First-principles data

hydroxylated anatase TiO2(001), with 4.7 terminal OH per nm², Ti atom (in Cl2HOTi; bonded to O and 2 Cl, and to 2 O of the surface) of the adsorbed product of the step O-TiCl3* + H2O → O-TiCl2(OH)* + HCl (earlier: TiCl4 binds at O-H and loses Cl as HCl), coverage 0.78 per nm² | r²SCAN ΔSCF on r²SCAN+rVV10 geometries (remark: its lab check passed, but had no case like this; the real surface's full reconstruction is left out; the product may have lower forms; less sure for a transition metal in a compound) | Ti 2p3/2 BE shift from the substrate signal: -0.16 eV | initial-state Ti 2p3/2 chemical shift referenced to the substrate signal: -0.48 eV | final-state contribution to the Ti 2p3/2 core-level shift relative to the substrate peak: 0.32 eV
uncovered (100) face of copper, Ti atom (in C6H18N3Ti; bonded to 3 N, and to 3 Cu of the surface) of the adsorbed product of the step Ti(NMe2)4 → Ti(NMe2)3* + NMe2*, 0.99 nm⁻² coverage | RPBE ΔSCF on r²SCAN+rVV10 geometries (remark: not checked against measurements; the product may have lower forms; less sure for a transition metal in a compound) | core-level Ti 2p3/2 binding-energy shift (relative to Ti bonded to 4 N in gaseous Ti(NMe2)4, after adding the adsorbate-free surface's work function): -0.96 eV
Si0.5Ge0.5(100)-(2×1), with one H on each dimer atom, Ti atom (in C6H18N3Ti; bonded to 3 N, and to Si of the surface) of the adsorbed product of the step Si-H* + Ti(NMe2)4 → Si-Ti(NMe2)3* + HNMe2, coverage 0.82 per nm² | r²SCAN ΔSCF on r²SCAN+rVV10 geometries (remark: not checked against measurements; one random arrangement of the alloy; the product may have lower forms; less sure for a transition metal in a compound) | core-level Ti 2p3/2 binding-energy shift (relative to Ti bonded to 4 N in gaseous Ti(NMe2)4): -0.36 eV | initial-state part of the Ti 2p3/2 shift (relative to Ti bonded to 4 N in gaseous Ti(NMe2)4): 1.20 eV | final-state (screening) part of the Ti 2p3/2 shift (relative to Ti bonded to 4 N in gaseous Ti(NMe2)4): -1.56 eV
(2×2)-O/Ru(0001) (0.25 ML, hcp hollow), Ti atom (in Br3Ti; bonded to 3 Br, and to O and 2 Ru of the surface) of reacted TiBr4 (split into Br3Ti (on O and Ru) and Br (on Ru)), 0.99 nm⁻² coverage | r²SCAN ΔSCF on r²SCAN+rVV10 geometries (remark: not checked against measurements; other products may be lower; less sure for a transition metal in a compound) | shift in Ti 2p3/2 core ionisation energy (binding energy plus adsorbate-free surface work function) relative to titanium attached to 4 Br in TiBr4 gas: -3.77 eV | titanium 2p3/2 chemical shift (initial-state part, relative to titanium bonded to 4 Br in TiBr4 vapour, after adding the work function of the surface without adsorbates): -1.00 eV | final-state (FS) term of the Ti 2p3/2 CLS (ref. Ti bound to 4 Br in TiBr4 gas, adsorbate-free surface WF added): -2.77 eV
bare C54-TiSi2(001), surface Ti atom (bonded to 7 Si, and to Cl of the adsorbate; 0.1 Å above the adsorbate-free surface's top heavy atom) beside reacted AlMeCl2 (inserted into a surface bond), coverage 0.64 per nm² | RPBE ΔSCF on r²SCAN+rVV10 geometries (remark: its lab check passed, but had no case like this; the thin slab distorts; the surface is metastable, as it has a lower form; other products may be lower) | Ti 2p3/2 BE shift from the substrate signal: 0.62 eV
Ge(100)-(2×1), with one SH and one H on each dimer, and every SH on the same side of the row, Ti atom (in Cl3Ti; bonded to 3 Cl, and to S of the surface) of the adsorbed product of the step S-H* + TiCl4 → S-TiCl3* + HCl, coverage 0.78 per nm² | r²SCAN ΔSCF on r²SCAN+rVV10 geometries (remark: not checked against measurements; the product may have lower forms; less sure, as electrons probably drifted into a level that the hole pulls down; less sure for a transition metal in a compound) | XPS chemical shift of Ti 2p3/2 vs. Ti bonded to 4 Cl in TiCl4(g): -3.08 eV | final-state term of ΔBE(Ti 2p3/2) vs. gas-phase TiCl4 (reference Ti bonded to 4 Cl): -2.51 eV